Calculated properties

Compound & Space group & Case & Theory & Remark & Result \\
\hline
Mn2Rh3P & P-3m1 & - & PBEsol & - & V/N 13.1 Å3/atom \\
SrMnNiGe2 & C2 & - & PBEsol & - & unit-cell parameter a 5.772 Å; b-axis length 16.92 Å; cell length c 6.089 Å; volumetric mass density 6.570 g/cm³; mean nearest-neighbour distance 2.523 Å; conventional-cell β 117.9 deg \\
SbP & C2/m & at 0.5 GPa & r²SCAN & - & electronic density of states near the Fermi level (within about 0.2 eV) 0.208 states/eV per atom; mean Fermi speed 10.55 10⁵ m/s \\
Hf4Pt3Ag & Pm & - & rMS-RPBEl & - & formation energy per atom -0.88 eV per atom \\
KNa2P & R3m & - & HLE16 & - & electron band mass 0.28 m_0 \\
MgCrFe2B4 & Pmmm & - & rVV10 & - & magnetic moment 0.28 Bohr magnetons per atom \\
ZrVCu2Ga4 & P4mm & -3% uniaxial strain along [100] & r²SCAN & - & cell length c 8.501 Å; volumetric mass density 7.576 g/cm³; mean nearest-neighbour distance 2.577 Å; distance from vanadium to the closest atom in its first coordination shell 2.616 Å; largest V–ligand distance in the first coordination shell 2.811 Å; average transverse strain 1.051 % \\
Hf4SiC3 & P63/mmc & - & HSE06 & doubtful: it includes the strain energy of another functional's geometry & formation energy per atom -1.03 eV per atom \\